{"compound": "MoV₉", "space_group": "C2/m, No. 12", "method": "PET-MAD-S 1.6 (machine-learned potential)", "Voigt–Reuss–Hill shear modulus [GPa]": 34.21, "VRH Young's modulus [GPa]": 94.74, "VRH Poisson's ratio": 0.385, "isotropic aggregate VP [km/s]": 5.217, "aggregate shear-wave velocity VS [km/s]": 2.257, "ΘD (elastic) [K]": 317.1}
{"compound": "SSe₂Zn₃", "space_group": "I4̄m2, No. 119", "method": "DFT (PBEsol)", "Voigt–Reuss–Hill shear modulus [GPa]": 30.60, "VRH Young's modulus [GPa]": 80.07, "VRH Poisson's ratio": 0.308, "isotropic aggregate VP [km/s]": 4.692, "aggregate shear-wave velocity VS [km/s]": 2.470, "ΘD (elastic) [K]": 296.6}
{"compound": "Cd₂K₂STe₂", "space_group": "C2/m, No. 12", "method": "SevenNet-l3i5 (machine-learned potential)", "Voigt–Reuss–Hill shear modulus [GPa]": 6.90, "VRH Young's modulus [GPa]": 18.05, "VRH Poisson's ratio": 0.307, "isotropic aggregate VP [km/s]": 2.495, "aggregate shear-wave velocity VS [km/s]": 1.315, "ΘD (elastic) [K]": 133.7}
{"compound": "CrRh₂", "space_group": "Cmcm, No. 63", "method": "MACE-MPA-0 (machine-learned potential)", "Voigt–Reuss–Hill shear modulus [GPa]": 115.9, "VRH Young's modulus [GPa]": 297.7, "VRH Poisson's ratio": 0.285, "isotropic aggregate VP [km/s]": 6.001, "aggregate shear-wave velocity VS [km/s]": 3.292, "ΘD (elastic) [K]": 460.7}
{"compound": "Pd₅Pt₃Zn₃", "space_group": "Cm, No. 8", "method": "PET-OMAD-S (machine-learned potential)", "Voigt–Reuss–Hill shear modulus [GPa]": 51.24, "VRH Young's modulus [GPa]": 141.0, "frequency of the highest optical mode at Γ in the computed cell [cm-1]": 202.3, "mixing energy relative to Pd₈Zn₃ and Pt₈Zn₃ in the C2/m structure [meV/atom]": -0.609, "VRH Poisson's ratio": 0.375, "isotropic aggregate VP [km/s]": 4.306}
{"compound": "I₆In₂Zr", "space_group": "R3̄, No. 148", "method": "rVV10", "Voigt–Reuss–Hill shear modulus [GPa]": 5.61, "VRH Young's modulus [GPa]": 15.05, "second-order elastic constant C11 [GPa]": 24.58, "second-order elastic constant C12 [GPa]": 13.95, "second-order elastic constant C13 [GPa]": 11.16}
{"compound": "C₇Si₆Sn", "space_group": "R3, No. 146", "method": "GFN1-xTB (tight binding)", "Voigt–Reuss–Hill shear modulus [GPa]": 125.2, "VRH Young's modulus [GPa]": 309.6, "second-order elastic constant C11 [GPa]": 387.0, "second-order elastic constant C12 [GPa]": 111.5}
{"compound": "BiCu₄In₄Sb₃", "space_group": "P4̄3m, No. 215", "method": "PET-OMat-S (machine-learned potential)", "Voigt–Reuss–Hill shear modulus [GPa]": 6.36, "VRH Young's modulus [GPa]": 18.44, "frequency of the highest optical mode at Γ in the computed cell [cm-1]": 141.2, "mixing energy relative to InCuSb and InCuBi in the F4̄3m structure [meV/atom]": 0.347, "VRH Poisson's ratio": 0.449, "isotropic aggregate VP [km/s]": 2.990}
{"compound": "AgCl₃Na₂", "space_group": "C2/m, No. 12", "method": "DFT (LDA)", "Voigt–Reuss–Hill shear modulus [GPa]": 15.37, "VRH Young's modulus [GPa]": 41.05, "VRH Poisson's ratio": 0.335, "isotropic aggregate VP [km/s]": 4.164, "aggregate shear-wave velocity VS [km/s]": 2.073, "ΘD (elastic) [K]": 254.6}
{"compound": "BaAg2F12", "space_group": "P-4m2", "method": "PET-MAD-S 1.6+D3(BJ) (machine-learned potential)", "Voigt–Reuss–Hill shear modulus [GPa]": 9.30, "VRH Young's modulus [GPa]": 24.59, "second-order elastic constant C11 [GPa]": 30.92, "second-order elastic constant C12 [GPa]": 20.56, "second-order elastic constant C13 [GPa]": 15.73, "second-order elastic constant C33 [GPa]": 41.48}
{"compound": "ordered ZnP₀.₅Sb₀.₇₅As₀.₇₅", "space_group": "P1, No. 1", "method": "PET-OMAD-S (machine-learned potential)", "Voigt–Reuss–Hill shear modulus [GPa]": 24.17, "VRH Young's modulus [GPa]": 63.79, "frequency of the highest optical mode at Γ in the computed cell [cm-1]": 345.9, "mixing energy relative to Zn₂PSb₃ and Zn₂PAs₃ in the Cmc21 structure [meV/atom]": -4.607, "VRH Poisson's ratio": 0.320, "isotropic aggregate VP [km/s]": 4.160}
{"compound": "BaThSb2", "space_group": "R-3m", "method": "DFT (PBEsol)", "Voigt–Reuss–Hill shear modulus [GPa]": 26.66, "VRH Young's modulus [GPa]": 67.65, "second-order elastic constant C11 [GPa]": 82.95, "second-order elastic constant C12 [GPa]": 24.22, "second-order elastic constant C13 [GPa]": 37.66, "second-order elastic constant C33 [GPa]": 74.27}
{"compound": "AlBa₃Bi₄Sc", "space_group": "Cm, No. 8", "method": "SevenNet-l3i5 (machine-learned potential)", "Voigt–Reuss–Hill shear modulus [GPa]": 8.87, "VRH Young's modulus [GPa]": 24.08, "frequency of the highest optical mode at Γ in the computed cell [cm-1]": 194.3, "mixing energy relative to Ba₃Sc₂Bi₄ and Ba₃Al₂Bi₄ in the C2/m structure [meV/atom]": -16.43, "VRH Poisson's ratio": 0.358, "isotropic aggregate VP [km/s]": 2.490}
{"compound": "Co7Pd2Ni5", "space_group": "P3m1", "method": "EAM (force field)", "Voigt–Reuss–Hill shear modulus [GPa]": 60.15, "VRH Young's modulus [GPa]": 161.1, "second-order elastic constant C11 [GPa]": 257.6, "second-order elastic constant C12 [GPa]": 145.7, "second-order elastic constant C13 [GPa]": 104.2, "second-order elastic constant C33 [GPa]": 282.1}
{"compound": "Al₃Nb₂Ru₆Ti", "space_group": "Immm, No. 71", "method": "MACE-MPA-0 (machine-learned potential)", "Voigt–Reuss–Hill shear modulus [GPa]": 130.4, "VRH Young's modulus [GPa]": 334.0, "VRH Poisson's ratio": 0.281, "isotropic aggregate VP [km/s]": 7.025, "aggregate shear-wave velocity VS [km/s]": 3.877, "ΘD (elastic) [K]": 525.1}
{"compound": "C₃Hf₂Ta₂", "space_group": "R3m, No. 160", "method": "PET-OMAD-S (machine-learned potential)", "Voigt–Reuss–Hill shear modulus [GPa]": 101.1, "VRH Young's modulus [GPa]": 262.0, "second-order elastic constant C11 [GPa]": 394.0, "second-order elastic constant C12 [GPa]": 122.0, "second-order elastic constant C13 [GPa]": 131.6, "second-order elastic constant C33 [GPa]": 363.5}
{"compound": "N₂NaTa", "space_group": "I4̄2d, No. 122", "method": "PET-OMAD-S (machine-learned potential)", "Voigt–Reuss–Hill shear modulus [GPa]": 34.83, "VRH Young's modulus [GPa]": 89.17, "second-order elastic constant C11 [GPa]": 112.4, "second-order elastic constant C12 [GPa]": 34.37, "second-order elastic constant C13 [GPa]": 54.98, "second-order elastic constant C33 [GPa]": 94.83}
{"compound": "CuIr₄Ni₅Pt₄", "space_group": "P1̄, No. 2", "method": "PET-OMat-S (machine-learned potential)", "Voigt–Reuss–Hill shear modulus [GPa]": 99.77, "VRH Young's modulus [GPa]": 262.2, "frequency of the highest optical mode at Γ in the computed cell [cm-1]": 249.1, "mixing energy relative to Ir₂Pt₂Cu₃ and Ir₂Pt₂Ni₃ in the C2/m structure [meV/atom]": -4.967, "VRH Poisson's ratio": 0.314, "isotropic aggregate VP [km/s]": 4.680}
{"compound": "Th3NpO4Se4", "space_group": "I4mm", "method": "MACE-MPA-0 (machine-learned potential)", "Voigt–Reuss–Hill shear modulus [GPa]": 46.89, "VRH Young's modulus [GPa]": 123.7, "frequency of the highest optical mode at Γ in the computed cell [cm-1]": 501.4, "mixing energy relative to NpOSe and ThOSe in the P4/nmm structure [meV/atom]": 27.01, "VRH Poisson's ratio": 0.319, "isotropic aggregate VP [km/s]": 4.277}
{"compound": "ordered Cd₀.₂₅Zn₀.₇₅Se₀.₅Te₀.₅", "space_group": "R3m, No. 160", "method": "Stillinger-Weber (force field)", "Voigt–Reuss–Hill shear modulus [GPa]": 26.15, "VRH Young's modulus [GPa]": 68.58, "second-order elastic constant C11 [GPa]": 104.0, "second-order elastic constant C12 [GPa]": 45.87, "second-order elastic constant C13 [GPa]": 38.37, "second-order elastic constant C33 [GPa]": 93.75}
{"compound": "ordered Cd₀.₈Zn₀.₂S₀.₈Te₀.₂", "space_group": "I4̄m2, No. 119", "method": "Stillinger-Weber (force field)", "Voigt–Reuss–Hill shear modulus [GPa]": 30.24, "VRH Young's modulus [GPa]": 78.16, "second-order elastic constant C11 [GPa]": 113.7, "second-order elastic constant C12 [GPa]": 34.25, "second-order elastic constant C13 [GPa]": 44.31, "second-order elastic constant C33 [GPa]": 92.71}
{"compound": "Co₄Ni₄Pd₅", "space_group": "I4/m, No. 87", "method": "PET-OMat-S (machine-learned potential)", "Voigt–Reuss–Hill shear modulus [GPa]": 69.93, "VRH Young's modulus [GPa]": 184.3, "second-order elastic constant C11 [GPa]": 235.7, "second-order elastic constant C12 [GPa]": 124.5, "second-order elastic constant C13 [GPa]": 144.4, "second-order elastic constant C33 [GPa]": 219.0}
{"compound": "CdLi₂SeSiTe₃", "space_group": "Cm, No. 8", "method": "PET-OMAD-S (machine-learned potential)", "Voigt–Reuss–Hill shear modulus [GPa]": 11.76, "VRH Young's modulus [GPa]": 31.28, "frequency of the highest optical mode at Γ in the computed cell [cm-1]": 398.9, "mixing energy relative to Li₂CdSiSe₄ and Li₂CdSiTe₄ in the I4̄2m structure [meV/atom]": 2.895, "VRH Poisson's ratio": 0.330, "isotropic aggregate VP [km/s]": 3.179}
{"compound": "CuIn₂NiPd", "space_group": "P3m1, No. 156", "method": "MACE-MPA-0 (machine-learned potential)", "Voigt–Reuss–Hill shear modulus [GPa]": 34.77, "VRH Young's modulus [GPa]": 93.06, "second-order elastic constant C11 [GPa]": 147.3, "second-order elastic constant C12 [GPa]": 89.26, "second-order elastic constant C13 [GPa]": 50.51, "second-order elastic constant C33 [GPa]": 188.3}
{"compound": "O₇PbSrTa₂", "space_group": "C2, No. 5", "method": "SevenNet-l3i5 (machine-learned potential)", "Voigt–Reuss–Hill shear modulus [GPa]": 19.12, "VRH Young's modulus [GPa]": 53.21, "frequency of the highest optical mode at Γ in the computed cell [cm-1]": 836.5, "mixing energy relative to Sr₂Ta₂O₇ and Pb₂Ta₂O₇ in the C2/m structure [meV/atom]": -1.696, "VRH Poisson's ratio": 0.391, "isotropic aggregate VP [km/s]": 4.134}
{"compound": "ordered PbTe₀.₈₇₅Se₀.₁₂₅", "space_group": "Fmm2, No. 42", "method": "PET-OMAD-S (machine-learned potential)", "Voigt–Reuss–Hill shear modulus [GPa]": 14.28, "VRH Young's modulus [GPa]": 38.17, "frequency of the highest optical mode at Γ in the computed cell [cm-1]": 102.9, "mixing energy relative to PbTe and PbSe in the Cmcm structure [meV/atom]": 3.879, "VRH Poisson's ratio": 0.336, "isotropic aggregate VP [km/s]": 2.657}
{"compound": "Mo₄Nb₅", "space_group": "I4/mmm, No. 139", "method": "SevenNet-l3i5 (machine-learned potential)", "Voigt–Reuss–Hill shear modulus [GPa]": 30.39, "VRH Young's modulus [GPa]": 86.92, "second-order elastic constant C11 [GPa]": 269.6, "second-order elastic constant C12 [GPa]": 175.1, "second-order elastic constant C13 [GPa]": 175.4, "second-order elastic constant C33 [GPa]": 271.9}
{"compound": "ordered Ta₀.₅Nb₀.₅P₂", "space_group": "P1, No. 1", "method": "DFT (r2SCAN)", "Voigt–Reuss–Hill shear modulus [GPa]": 116.7, "VRH Young's modulus [GPa]": 283.6, "VRH Poisson's ratio": 0.215, "isotropic aggregate VP [km/s]": 6.839, "aggregate shear-wave velocity VS [km/s]": 4.121, "ΘD (elastic) [K]": 538.2}
{"compound": "MoNTi", "space_group": "P4/nmm, No. 129", "method": "PET-MAD-S 1.6 (machine-learned potential)", "Voigt–Reuss–Hill shear modulus [GPa]": 128.8, "VRH Young's modulus [GPa]": 327.3, "second-order elastic constant C11 [GPa]": 404.4, "second-order elastic constant C12 [GPa]": 131.7, "second-order elastic constant C13 [GPa]": 159.5, "second-order elastic constant C33 [GPa]": 435.7}
{"compound": "As₃Ca₄H₄PZn₄", "space_group": "Cm, No. 8", "method": "PET-OMat-S (machine-learned potential)", "Voigt–Reuss–Hill shear modulus [GPa]": 37.96, "VRH Young's modulus [GPa]": 92.37, "frequency of the highest optical mode at Γ in the computed cell [cm-1]": 1355, "mixing energy relative to CaZnPH and CaZnAsH in the P63mc structure [meV/atom]": 1.758, "VRH Poisson's ratio": 0.217, "isotropic aggregate VP [km/s]": 5.150}
{"compound": "PtS₄Sn", "space_group": "C2/m, No. 12", "method": "SevenNet-l3i5+D3(BJ) (machine-learned potential)", "Voigt–Reuss–Hill shear modulus [GPa]": 20.59, "VRH Young's modulus [GPa]": 53.73, "VRH Poisson's ratio": 0.304}
{"compound": "AsPZr₃", "space_group": "Cmcm, No. 63", "method": "PET-OMat-S (machine-learned potential)", "Voigt–Reuss–Hill shear modulus [GPa]": 43.71, "VRH Young's modulus [GPa]": 116.9, "frequency of the highest optical mode at Γ in the computed cell [cm-1]": 331.3, "VRH Poisson's ratio": 0.338, "isotropic aggregate VP [km/s]": 5.364, "aggregate shear-wave velocity VS [km/s]": 2.656}